Calculated properties

The band of the umbrella of CH3 bonded to C (mixed with the C-C stretch of CH2 bonded to C and Ru; 4 modes per cell) at the reacting site after the step O-H* + Ru(EtCp)(dmpd) → O-Ru(dmpd)* + EtCpH (dmpd = 2,4-dimethylpentadienyl) on hydroxylated α-cristobalite SiO2(101) (single silanols, 4.9 OH/nm²) (cell area 1.6 nm²) was studied in rev-vdW-DF2 (remark: not checked against measurements; the product may have lower forms), where its infrared intensity (per cell, field normal to the surface) equals 0.9 km/mol.